When the reaction Hf(CH3)2(NH3)Cp2* → Hf(CH3)2Cp2* + NH3* on Hf/N-terminated HfN(100) is calculated with harmonic transition-state theory on RPBE//rev-vdW-DF2 (remark: an adsorbate's ring lies on the surface, and has nearly left its metal; no saddle was found on the path), the log10(kf/s⁻¹) at 200 °C is 13.0, the log10(kf/s⁻¹) at 300 °C is 13.1 and the log10(kf/s⁻¹) at 400 °C is 13.1.
When the protonolysis reaction In(CH3)2I(g) + HI(g) → In(CH3)I2(g) + CH4(g) is calculated with transition-state theory with Eckart tunneling on r2SCAN-D4//ωB97X-D3(BJ) (remark: the same calculation in ωB97M-V missed its lab check on rates), the log10 k_HPL at 100 °C (k in cm³/molecule/s) is -15.6, the log10 k_HPL at 200 °C (k in cm³/molecule/s) is -15.2, the log10 k_HPL at 300 °C (k in cm³/molecule/s) is -14.8 and the log10 k_HPL at 400 °C (k in cm³/molecule/s) is -14.5.